Computed values

## amorphous HfO2 with 6.7 OH per nm², MoCl5 adsorbed on a full inhibitor layer of trimethoxy(propyl)silane (bound by Si(nPr)(OMe)3 + H* → SiC5H13O2* + CH4O; 2.5 per nm²), 1.19 nm² cell, gas at 10 Pa
transition-state theory on r2SCAN+rVV10 results
remark: not checked against measurements; one patch of a glass that a learned potential made; with estimated vibrations
log10 of the equilibrium fractional coverage by the intact molecule, ignoring reactions (400 °C): -8.7

## clean TiN(100), bis(ethylcyclopentadienyl)ruthenium adsorbed on a full inhibitor layer of 1-octanethiol (bound by OctSH → C8H17S* + ½ H2; 5.6 per nm²), less one molecule per cell,, 1.78 nm² slab cell, gas phase at 10 Pa
transition-state theory on r2SCAN+rVV10 results
remark: not checked against measurements; the reference layer relaxed to a lower form; with estimated vibrations
log10 of the equilibrium fractional coverage by the intact molecule, ignoring reactions (250 °C): -9.7